Simulation summary

PBE gives zincblende GaP in F4̄3m, no. 216 a hole eff. mass (directional harmonic avg.) of 0.190 mₑ. Measurements on GaP (F-43m) find a hole mass of 0.6 m_e (cubic).
PBEsol predicts that ordered Rb₀.₅K₀.₅NbO₃ in P4/mmm, no. 123 (-0.8% axial strain in the [001] direction) (remark: doubtful) has a hole eff. mass (directional harmonic avg.) of 1.412 mₑ.
r2SCAN predicts that ordered Zr₀.₅Ti₀.₅O₂ in P2₁/c, no. 14 has a hole eff. mass (directional harmonic avg.) of 2.550 mₑ.
PBE+D3(BJ) gives ordered MoS₀.₅Se₁.₅ in P6̄m2, no. 187 (-1% biaxial strain parallel to (0001)) a hole eff. mass (directional harmonic avg.) of 1.246 mₑ, an E(ε) − E(0) of 3.056 meV atom⁻¹ and an average in-plane normal stress (+ tensile, − compressive) of -2.439 GPa.
PBE predicts that SnGeSiS₆ in Cc, no. 9 (-2% biaxial strain parallel to (001)) (remark: doubtful) has a hole eff. mass (directional harmonic avg.) of 1.179 mₑ.
r2SCAN predicts that rock-salt NaBr in Fm-3m has a hole eff. mass (directional harmonic avg.) of 1.045 mₑ.
PBE gives ordered Hg₀.₅Cd₀.₅S in Cm, no. 8 (remark: doubtful: the gap is so narrow that the bands may be inverted) a hole eff. mass (directional harmonic avg.) of 0.127 mₑ.
PBE gives wurtzite BeS a hole eff. mass (directional harmonic avg.) of 0.587 mₑ.
PBEsol gives ZnAl₂ZrN₄ in Pm, no. 6 (pressurized to 6 GPa) (remark: doubtful) a hole eff. mass (directional harmonic avg.) of 1.964 mₑ.
PBE gives ordered Mg₀.₅Zn₀.₅WO₄ in P2, no. 3 ((001) in-plane biaxial strain of +2%, no out-of-plane cell relaxation) a hole eff. mass (directional harmonic avg.) of 2.483 mₑ, an E(ε) − E(0) of 6.919 meV atom⁻¹ and an average in-plane normal stress (+ tensile, − compressive) of 4.933 GPa.
GLLB-SC gives GaInAl2N4 in P4/mmm (at 4 GPa) (remark: doubtful) a hole eff. mass (directional harmonic avg.) of 0.521 mₑ.
PBE gives Ge5SiN8 in F-43m (+0.5% uniaxial strain along [001]) a hole eff. mass (directional harmonic avg.) of 0.706 mₑ, an E(ε) − E(0) of 0.296 meV atom⁻¹ and a longitudinal stress in uniaxial tension (+) or compression (−) of 1.464 GPa.